Computed values

Calculations on AuHf (P4/mmm) with PBEsol yield a calculated band gap E$_{g}$ of 0.00 eV.